Compound & Symmetry & System & Method & Remark & net magnetic moment μ [μB/atom] \\
\hline
Np$_{2}$Te$_{5}$ & P4$_{2}$/nmc & +1.5% uniaxial strain along [110] & DFT (PBEsol) & doubtful: the k-mesh, or the interpolation on it, may be too coarse & 0.92 \\